HSEsol run on TcSrO3 [C2/m, No. 12], In at the Tc position (In(Tc)), 1 out of 6 finished: calculated max. energy gap near EF = 1.342 eV, calculated highest occupied to lowest unoccupied eigenvalue gap = 1.342 eV
HSEsol run on HgCd7S4Se4 [P1, No. 1], neutral Se monovacancy (V(Se)) (site 2 of 4), cell size N_atoms = 32 finished: calculated max. energy gap near EF = 1.688 eV, calculated highest occupied to lowest unoccupied eigenvalue gap = 1.688 eV